Crystal	Symmetry	System	Method	Remark	Result	expt.
cassiterite (SnO$_{2}$)	-	-	MACE-MPA-0+D3(BJ) (machine-learned potential)	without LO-TO splitting	highest zone-center phonon frequency 727 cm⁻¹	highest zone-centre phonon = 776 cm⁻¹ (rutile, B2g Raman)
MgBeO$_{2}$	P3m1, no. 156	-	SevenNet-0 (machine-learned potential)	-	shear modulus (Hill average) 49.91 GPa; Young's modulus (Hill average) 133.4 GPa; elastic constant C11 195.6 GPa; elastic constant C12 109.1 GPa; elastic constant C13 83.98 GPa; elastic constant C33 289.5 GPa	-
ordered ZnS$_{0.5}$Te$_{0.5}$	P-4m2, no. 115	-1.5% biaxial strain in the (110) plane	DFT (PBE)	-	mean electron effective mass 0.12 electron masses	-
Heusler MnFe$_{2}$Si	-	+2% uniaxial strain along [111], other dimensions held	DFT (PBE)	-	net magnetic moment 0.75 μB per atom	unstrained MnFe2Si (L2_1, Fm-3m): saturation moment per atom = 0.44 μB
ordered Ge$_{1.5}$SnSi$_{0.5}$N$_{4}$	Pm, no. 6	+2% uniaxial strain along [100]	DFT (PBEsol)	-	longest distance from Ge to its first shell of neighbours 1.873 Å; mean transverse strain -0.582 %	-
BiSbTe3	P21/m	-	PBE+D3(BJ)	doubtful: the gap is so narrow that the bands may be crossed or inverted	calculated smallest direct gap 0.111 eV	-
GePbCSn	P3m1, no. 156	-	PET-OMat-S (machine-learned potential)	-	lowest optical phonon at the zone centre (negative if imaginary) 12.97 cm⁻¹	-
1T-TiSe$_{2}$	P-3m1, no. 164	-2% biaxial strain in the (0001) plane	rev-vdW-DF2	doubtful: the average over energy may be far from the value at the Fermi level itself, and can even change the other way	density of states within about 0.2 eV of the Fermi level 0.342 states/eV per atom	-